Simulation summary

Within WC, δ-TaN [Fm-3m, No. 225] (remark: doubtful) is found to have a DOS within ~0.2 eV of EF of 0.382 states/eV per atom.

Within r2SCAN, Sr2IrO4 [I4/mmm] (at 4.5 GPa) is found to have a DOS within ~0.2 eV of EF of 0.488 states/eV per atom.